VW6O12 (vanadium tungsten oxide) in #146 by DFT (r2SCAN) => crystal density 9.16 g/cm³, energy relative to competing phases 39 meV per atom, cohesive energy (E_coh) 6.62 eV/atom
AgCu4Ta3O12 (silver copper tantalum oxide) in #2 by r2SCAN+U => net spin moment 0.00 Bohr magnetons per atom